First-principles data

K2Ag5In4 (Fmmm, no. 69) was studied in r²SCAN, where its formation energy from the elements equals -0.10 eV per atom.